First-principles data

## DyP(100) slab in Fm-3m, #225, DyP termination above DyP
r²SCAN results
surface formation energy: 0.84 J m⁻²

## Lu2WO6 in P2_12_12_1, #19, Lu vacancy defect (Vac(Lu)), 4a site at (0.01, 0.1, 0.47)
r2SCAN with HSE06 band edges results
remark: further charges may be stable
emission FWHM at 300 K for electron capture in charge state -2: 0.70 eV

## CuSb6O8(SO4)2(010) slab in P-1, #2, 2 O termination above Sb, from the bulk band edges
HSE06 results
electron affinity (EA): 4.48 eV

## KLi2AsSe4 in I-42m, #121, antisite As on the Li sublattice (As(Li))
r2SCAN+rVV10 with HSE06 band edges results
remark: further charges may be stable
unpaired electron count at charge +2: 0.00
unpaired electron count at charge +1: 1
unpaired electron count at charge 0: 0.00

## Ba3MgNb2O9 in P-3m1, #164, substitutional Ti impurity at the Nb site (Ti(Nb))
r2SCAN with HSE06 band edges results
unpaired electron count at charge +1: 0.00
unpaired electron count at charge 0: 1
unpaired electron count at charge -1: 0.00

## Na8Ga2O7 in P2_1/c, #14, substitutional N impurity at the O site (N(O)), at (0.4, 0.7, 0.72), Wyckoff 4e, for the growth condition that minimizes the defect's E_f
r2SCAN with HSE06 band edges results
formation energy for EF in the middle of the band gap: 1.69 eV

## Mg3MoN4 in Pmn21, interstitial N
DD-RSH-CAM results
remark: further charges may be stable
charge-state transition level (0/1-) referenced to the VBM: 3.59 eV
charge-state transition level (0/1-) under the CBM: 1.52 eV
charge-state transition level (1-/3-) referenced to the VBM: 4.89 eV
charge-state transition level (1-/3-) under the CBM: 0.22 eV

## LaBi3Te6 in P2_1/m, #11, antisite La on the Bi sublattice (La(Bi)), at (0.96, 0.25, 0.7), Wyckoff 2e, for the growth condition that minimizes the defect's E_f
r2SCAN+rVV10 with HSE06 band edges results
formation energy at the VBM for charge state 0: 0.18 eV

## Cr in Pm-3n, (110) surface, ending in half a plane of Cr over Cr
r²SCAN results
scalar surface stress ½ Tr f (positive if tensile): 0.9 N/m

## Sc5Bi3S(0001) slab in P6_3/mcm, #193, Sc2S termination above Sc3Bi3
r²SCAN results
electron work function: 2.89 eV

## SrPt2 in Fd-3m, (100) surface, ending in 2 Pt over Sr and, on the other side, ending in Sr over 2 Pt
r²SCAN results
surface energy γ̄ (mean of top and bottom surfaces): 1.29 J m⁻²
average isotropic surface stress (positive = tensile): 1.9 N/m

## SnGeS3 in P21/c, Al on Ge's site, in the growth that favours it most
r2SCAN+rVV10 with HSE06 band edges results
remark: further charges may be stable
formation energy for EF in the middle of the band gap: -0.22 eV